Simulation summary

Crystal & System & Method & Remark & ¹⁷O quadrupole coupling constant (C_Q) [MHz] & Quadrupolar asymmetry parameter η$_{Q}$ \\
\hline
low-density a-InGaZnO$_{4}$ (ρ = 5.24 g/cm³) & O atom (bonded to 1 In and 2 Ga; 3.12 Å from the defect) at an O vacancy (charge +2; the missing O was bonded to 2 In and 1 Ga; nearest metals In at 2.4 Å, Ga at 2.5 Å, In at 2.6 Å, Ga at 3.2 Å and In at 3.4 Å) & r2SCAN meta-GGA & such values missed their lab check; a learned potential made the glass & 5.46 & 0.73 \\